Crystal & Symmetry & Case & Method & Result \\
\hline
Cu$_{2}$HfZr$_{2}$S$_{8}$ & C2/m & - & DFT (LDA) & D(E) averaged from about 0.4 eV below to about 0.4 eV above E$_{F}$ 0.404 states/eV per atom \\
MgZr2Pt4Zn & R3m & R3m order with 25% unlike pairs & DFT-PBEsol & D(E) averaged from about 0.4 eV below to about 0.4 eV above E$_{F}$ 0.536 states/eV per atom; E$_{rel}$ (reference: R$\bar{3}$m ordering, 100% unlike pairs) 58.67 meV per atom \\
HfScRu & Pmmm & +0.75% uniaxial strain along [010] & DFT-PBEsol & D(E) averaged from about 0.4 eV below to about 0.4 eV above E$_{F}$ 0.801 states/eV per atom; strain energy 0.453 meV per atom; uniaxial normal stress (compression negative) 1.119 GPa \\
Pt$_{3}$ZnSb$_{2}$ & Cmcm & - & SOGGA11 & D(E) averaged from about 0.4 eV below to about 0.4 eV above E$_{F}$ 0.386 states/eV per atom \\
V$_{3}$Zn & Pm$\bar{3}$m & magnetic ordering: ferromagnetic & DFT-PBEsol & D(E) averaged from about 0.4 eV below to about 0.4 eV above E$_{F}$ 1.256 states/eV per atom; spin polarisation in the vicinity of the Fermi level -1.13 %; largest local spin magnetic moment μ$_{spin}$ 0.144 Bohr magnetons \\
HfTi$_{2}$PdNi$_{3}$P$_{4}$ & Pm & (001) in-plane biaxial strain of +1% & SCAN & D(E) averaged from about 0.4 eV below to about 0.4 eV above E$_{F}$ 0.343 states/eV per atom \\
Zr$_{5}$TaRu$_{8}$Ga$_{2}$ & P2/m & (100) plane strained biaxially by +2.4%, remaining dimensions unchanged & hybrid DFT (HSE06) & D(E) averaged from about 0.4 eV below to about 0.4 eV above E$_{F}$ 0.245 states/eV per atom; strain energy 26.81 meV per atom; mean biaxial stress (tension positive) 10.52 GPa \\
VSeS & Pm & using the TaSeS cell parameters & r2SCAN+D3(BJ) & D(E) averaged from about 0.4 eV below to about 0.4 eV above E$_{F}$ 0.390 states/eV per atom; spin polarisation in the vicinity of the Fermi level 69.89 %; largest local spin magnetic moment μ$_{spin}$ 1.246 Bohr magnetons \\